Simulation summary

NO on NH-terminated θ-TaN(0001), a complete NH layer occupying the next N sites, molecular adsorption, coverage 1.12 nm⁻² by vdW-DF2 (remark: an idealized termination; a bond of the surface opens) -> shortest N(ads)–N(surf) bond 1.36 Å